Cr₄ZnC₂P (space group P6̄m2, No. 187) by r2SCAN → mean Bader basin volume (Cr) 9.4 Å³, mean Bader basin volume (Zn) 17.8 Å³, mean Bader basin volume (C) 10.4 Å³, mean Bader basin volume (P) 16.2 Å³
RbNaCuF₆ (space group Ima2, No. 46) by r2SCAN → mean Bader basin volume (Rb) 26.0 Å³, mean Bader basin volume (Na) 8.3 Å³, mean Bader basin volume (Cu) 6.5 Å³, mean Bader basin volume (F) 15.3 Å³
Ir₂GaAl (space group Fm3̄m, No. 225) by r2SCAN → mean Bader basin volume (Ir) 20.3 Å³, mean Bader basin volume (Ga) 9.6 Å³, mean Bader basin volume (Al) 4.3 Å³
LaNiAl4 (space group Pmma) by r2SCAN → mean Bader basin volume (La) 23.4 Å³, mean Bader basin volume (Ni) 28.5 Å³, mean Bader basin volume (Al) 14.5 Å³
V₄Rh₄Ir₅ (space group I4/m, No. 87) by r2SCAN → mean Bader basin volume (V) 8.8 Å³, mean Bader basin volume (Rh) 15.2 Å³, mean Bader basin volume (Ir) 16.5 Å³
YAc(BO₃)₂ (space group C2/c, No. 15) by r2SCAN → mean Bader basin volume (Y) 12.2 Å³, mean Bader basin volume (Ac) 21.0 Å³, mean Bader basin volume (B) 1.6 Å³, mean Bader basin volume (O) 14.8 Å³
K₂NaAsI₆ (space group R3, No. 146) by r2SCAN+rVV10 → mean Bader basin volume (K) 24.7 Å³, mean Bader basin volume (Na) 9.9 Å³, mean Bader basin volume (As) 18.2 Å³, mean Bader basin volume (I) 52.1 Å³
CaCu2F12 (space group P-4m2) by r2SCAN+rVV10 → mean Bader basin volume (Ca) 11.8 Å³, mean Bader basin volume (Cu) 5.8 Å³, mean Bader basin volume (F) 13.5 Å³
C6H5FeO5S (space group C2/c) by r2SCAN+rVV10 → mean Bader basin volume (Fe) 9.7 Å³, mean Bader basin volume (H) 6.0 Å³, mean Bader basin volume (C) 8.9 Å³, mean Bader basin volume (O) 18.5 Å³, mean Bader basin volume (S) 22.0 Å³
TlLaSe₂ (space group P6₃/mmc, No. 194) by r2SCAN+rVV10 → mean Bader basin volume (Tl) 32.8 Å³, mean Bader basin volume (La) 22.2 Å³, mean Bader basin volume (Se) 36.0 Å³
BaCaGe3 (space group Cmcm) by r2SCAN → mean Bader basin volume (Ba) 27.9 Å³, mean Bader basin volume (Ca) 15.5 Å³, mean Bader basin volume (Ge) 31.1 Å³
Y₄N₃F (space group Cmmm, No. 65) by r2SCAN → mean Bader basin volume (Y) 14.0 Å³, mean Bader basin volume (N) 16.3 Å³, mean Bader basin volume (F) 12.5 Å³
Ag₂SiS₃ (space group P2₁/c, No. 14) by r2SCAN → mean Bader basin volume (Ag) 20.4 Å³, mean Bader basin volume (Si) 6.0 Å³, mean Bader basin volume (S) 27.4 Å³
ZrTiSb (space group Pnma, No. 62) by r2SCAN → mean Bader basin volume (Zr) 17.6 Å³, mean Bader basin volume (Ti) 14.2 Å³, mean Bader basin volume (Sb) 30.3 Å³
BaC₈ (space group P6/mmm, No. 191) by r2SCAN → mean Bader basin volume (Ba) 36.1 Å³, mean Bader basin volume (C) 9.6 Å³
Rb3SrPb2F9 (space group P-3m1) by r2SCAN → mean Bader basin volume (Rb) 30.0 Å³, mean Bader basin volume (Sr) 17.0 Å³, mean Bader basin volume (Pb) 21.3 Å³, mean Bader basin volume (F) 19.2 Å³